DFT results

| Compound | System | Functional | Remark | Base-10 logarithm of the zero-point-corrected forward rate in s⁻¹ at 125 °C | Base-10 logarithm of the zero-point-corrected forward rate in s⁻¹ at 400 °C | log10(k$_{rev}$/s⁻¹) with zero-point energy correction at 125 °C | log10(k$_{rev}$/s⁻¹) with zero-point energy correction at 400 °C |
|---|---|---|---|---|---|---|---|
| regular Si–O bond near the SiO$_{2}$/Si$_{0.75}$Ge$_{0.25}$(001) interface, with the Si$_{0.75}$Ge$_{0.25}$ strained to Si | 0.8 Å into the amorphous SiO2 from interface 1, total charge 0, reaction: Si-O + H2O → Si-OH + H-O | HSE06 + transition-state theory with a kT/h prefactor | one path at one site in one model; the bonds that change differ from those named; not checked against measurements | -11.9 | -1.5 | 7.5 | 9.9 |